Calculated properties

With r2SCAN ΔSCF on r2SCAN+rVV10 geometries, we obtain for a surface O atom (bonded to H and 3 La; donating an H bond to O; 0.8 Å below the adsorbate-free surface's top heavy atom) beside reacted HCOOH (split into CHO2 (on La) and H (on O)) on hydroxylated (0001) surface of hexagonal La2O3 with 10.0 OH groups per nm² (adsorbed at a surface density of 0.83 × 10¹⁴ per cm²) (remark: its lab check passed, but had no case like this; one of several forms of this termination; the surface is metastable, as it has a lower form; other products may be lower; a little less sure, as it converged slowly) an O 1s binding energy (referenced to the vacuum level of the adsorbate-free surface, calibrated to one measured line) of 533.83 eV.